DFT results

PET-OMat-S (machine-learned potential) run on HfZrNbN₃ (P3m1, no. 156), biaxially strained by +1% in the (0001) plane finished: energy relative to the unstrained cell = 2.526 meV/atom, mean in-plane stress, positive in tension = 3.531 GPa